Computed values

Hf2CrN3 (Immm) by HSE -> magnetic moment 0.46 μB per atom
Fe3GaAl2 (P4/mmm), -1.2% biaxial strain in the (001) plane by v2-sregTM -> magnetic moment 0.34 μB per atom
cubic Hf2TiAl (No. 225) by LDA -> magnetic moment 0.21 μB per atom
cubic HfMnCoRh (No. 216) by LDA -> magnetic moment 1.17 μB per atom
tetragonal Mg2CoAg (No. 123), lattice fixed to that of Mg2PtAg by GGA-PBEsol -> magnetic moment 0.06 μB per atom
tetragonal Co2PdPt5 (No. 139) by GGA-PBEsol -> magnetic moment 0.72 μB per atom
NbCr2Si (Ama2), on the lattice of Ta2NbSi by MS-PBEl (remark: doubtful) -> magnetic moment 0.26 μB per atom
Sc3Ti3W2Zn4 (I4/mmm) by r²SCAN -> magnetic moment 0.09 μB per atom
FeIr7 (Fm-3m) by HSE (remark: not the ground state) -> magnetic moment 0.62 μB per atom
tetragonal CrFe2ScN (No. 123) by GAM -> magnetic moment 0.33 μB per atom
cubic MnAu2Ga (No. 225) by r2SCAN+SOC -> magnetic moment 1.07 μB per atom
ZrNb2ReS8 (P3m1), +0.8% biaxial strain in the (0001) plane by HISS -> magnetic moment 0.16 μB per atom
SrMoF6 (P312), +0.8% biaxial strain in the (11-20) plane by HLE17 -> magnetic moment 0.25 μB per atom
tetragonal Pt3Ni2Au (No. 123), pressurized to 5 GPa by AM05 -> magnetic moment 0.35 μB per atom
tetragonal Sc3TiAu4 (No. 123) by AM05 -> magnetic moment 0.14 μB per atom
tetragonal Ti4NbCo (No. 123) by r²SCAN -> magnetic moment 0.09 μB per atom
rhombohedral LaFeO3, pressurized to 5 GPa by HISS -> magnetic moment 1.00 μB per atom; vs experimental value: LaFeO3 (orthorhombic perovskite, Pnma) at ambient pressure: saturation moment per atom 0.0088 μB (single crystal, in a saturating field, weak ferromagnetic moment of canted antiferromagnet, bulk)
tetragonal Gd3GaO (No. 115) by HSE -> magnetic moment 0.00 μB per atom
tetragonal V2RhSi2 (No. 127), lattice fixed to that of Ti2RhSi2 by optB88-vdW -> magnetic moment 0.31 μB per atom
orthorhombic CrNb2CN2 (No. 71) by HSE -> magnetic moment 0.00 μB per atom
hexagonal CaRu3SnGe (No. 187) by LDA -> magnetic moment 0.00 μB per atom
cubic VFe3 (No. 221), -0.5% [111] uniaxial strain by HSE (remark: doubtful) -> magnetic moment 1.25 μB per atom
orthorhombic IrPdO4 (No. 65) by vdW-DF -> magnetic moment 0.13 μB per atom
tetragonal Pd2Ni (No. 139), +3% [001] uniaxial strain by r²SCAN -> magnetic moment 0.53 μB per atom